With r²SCAN, we obtain for LiCdVO₄ (lithium cadmium vanadate) (Cmcm, no. 63) a mass density of 4.53 g/cm3, an energy relative to the most stable decomposition products of -10 meV per atom and a cohesive energy per atom of 4.91 eV per atom. Calculations on Ag₆Sr₅Te₂ (R3̄m, no. 166) with GGA-PBE yield a mass density of 5.57 g/cm3, an energy relative to the most stable decomposition products of 29 meV per atom, a cohesive energy per atom of 2.88 eV per atom and a total DOS at the Fermi energy of 0.31 per eV per atom. With r²SCAN, we obtain for O₄PbPt₂ (Pnma, no. 62) a mass density of 10.58 g/cm3, an energy relative to the most stable decomposition products of 120 meV per atom and a cohesive energy per atom of 4.39 eV per atom. Calculations on sillenite Bi₁₂O₂₀Pb with r²SCAN yield a mass density of 9.25 g/cm3, an energy relative to the most stable decomposition products of 7 meV per atom and a cohesive energy per atom of 3.89 eV per atom. Calculations on As₂Sr₂Zn (Pmmn, no. 59) with r²SCAN+rVV10 yield a mass density of 4.85 g/cm3, an energy relative to the most stable decomposition products of 6 meV per atom and a cohesive energy per atom of 3.49 eV per atom. With r²SCAN+rVV10, we obtain for LuHf2Ru3Si3 (Amm2) a mass density of 10.81 g/cm3, an energy relative to the most stable decomposition products of 3 meV per atom, a cohesive energy per atom of 6.80 eV per atom and a total DOS at the Fermi energy of 0.25 per eV per atom. With r²SCAN, we obtain for NbPO₅ (niobyl phosphate) (P1, no. 1) (without spin polarization) a mass density of 3.39 g/cm3 and a cohesive energy per atom of 6.09 eV per atom. With GGA-PBE, we obtain for Al₂P₂Sr (R3̄m, no. 166) a mass density of 2.93 g/cm3, an energy relative to the most stable decomposition products of 46 meV per atom and a cohesive energy per atom of 3.82 eV per atom. In the lab, CuSe (P63/mmc) shows a cohesive energy of 603 kJ/mol (heats of formation). In the lab, CuSe (klockmannite (α), P63/mmc) shows a density of 5.99 g/cm³. Calculations on CuSe (cupric selenide) (F4̄3m, no. 216) with r²SCAN yield a mass density of 5.88 g/cm3, a cohesive energy per atom of 3.40 eV per atom and a total DOS at the Fermi energy of 0.81 per eV per atom. With r²SCAN, we obtain for AuH₂Ra (Cmcm, no. 63) a mass density of 9.16 g/cm3, an energy relative to the most stable decomposition products of 101 meV per atom, a cohesive energy per atom of 2.77 eV per atom and a total DOS at the Fermi energy of 0.10 per eV per atom. With r²SCAN, we obtain for Li7Ba3Pd2 (P-3m1) (no spin) a mass density of 3.27 g/cm3, a cohesive energy per atom of 2.31 eV per atom and a total DOS at the Fermi energy of 0.397 per eV per atom. Calculations on InPd (P6/mmm, no. 191) with r²SCAN yield a mass density of 9.04 g/cm3, an energy relative to the most stable decomposition products of 20 meV per atom, a cohesive energy per atom of 3.80 eV per atom and a total DOS at the Fermi energy of 0.40 per eV per atom. Calculations on GaLi₂Pt (F4̄3m, no. 216) with r²SCAN yield a mass density of 8.51 g/cm3, an energy relative to the most stable decomposition products of -46 meV per atom, a cohesive energy per atom of 3.61 eV per atom and a total DOS at the Fermi energy of 0.33 per eV per atom. Calculations on Na3LuF6 (P-1) with r²SCAN yield a mass density of 4.43 g/cm3 and a cohesive energy per atom of 4.80 eV per atom. With r²SCAN+rVV10, we obtain for MgAgAs (F-43m) a mass density of 5.61 g/cm3, an energy relative to the most stable decomposition products of 68 meV per atom and a cohesive energy per atom of 3.05 eV per atom. Calculations on mullite-type AlBO₄Pb with r²SCAN yield a mass density of 6.32 g/cm3, an energy relative to the most stable decomposition products of -30 meV per atom and a cohesive energy per atom of 5.96 eV per atom.